Computed values

formula; symmetry; case; method; remark; maximum power factor divided by relaxation time at 300 K [×10¹⁰ W/(m K² s)]; maximum power factor divided by relaxation time at 600 K [×10¹⁰ W/(m K² s)]; maximum power factor divided by relaxation time at 900 K [×10¹⁰ W/(m K² s)]
marcasite-type RuTe2; -; electron transport; HSE06 + spin-orbit coupling; -; 33; 84; 120
Ta3SBr7; Cm, No. 8; electron transport; r²SCAN + spin-orbit coupling; The undoped crystal's own electrons and holes change the coefficient by 10 μV/K or more up to 10¹⁹ per cm³ at 900 K, and the second set's often at heavier doping and lower temperature too. Those values hang on the gap, and on giving electrons and holes the same relaxation time. r2SCAN usually makes a gap too narrow. HSE06 gives these bands a gap of 1.58 eV; 9.6; 12; 10
TmMgGa; P-62m, No. 189; holes; r²SCAN + spin-orbit coupling; The undoped crystal's own electrons and holes change the coefficient by 10 μV/K or more up to 10²⁰ per cm³ at 300 K, up to 10²¹ at 600 K and up to 10²¹ at 900 K, and the second set's often at heavier doping and lower temperature too. Those values, of which some even have their sign reversed, hang on the overlap, and on giving electrons and holes the same relaxation time. r2SCAN can close a real gap. In the DFT code and without spin-orbit coupling, HSE06 gives these bands no gap; 2.3; 5.0; 4.8
Ba2CdUO6; Fm-3m, No. 225; holes; r²SCAN + spin-orbit coupling; -; 19; 44; 56
Cs2HgF4; I4/mmm, No. 139; electron transport; HSE06 + spin-orbit coupling; -; 3.2; 8.8; 16
YF3; Cmcm, No. 63; holes; HSE06 + spin-orbit coupling; -; 19; 26; 27
NbO2; P2/c, No. 13; holes; r²SCAN + spin-orbit coupling; The undoped crystal's own electrons and holes change the coefficient by 10 μV/K or more up to 10²¹ per cm³ at 300 K, up to 10²¹ at 600 K and up to 10²¹ at 900 K, and the second set's often at heavier doping and lower temperature too. Those values, of which some even have their sign reversed, hang on the overlap, and on giving electrons and holes the same relaxation time. r2SCAN can close a real gap; 1.2; 1.4; 0.58
Cu2MoO4; Fddd, No. 70; electron transport; r²SCAN + spin-orbit coupling; -; 14; 25; 27